Calculated properties

compound  theory  N–H bond distance in the adsorbate [angstrom]
Mo(NH2)(HF)F3 adsorbed on Mo/N-terminated β-Mo2N(001)  rev-vdW-DF2  1.03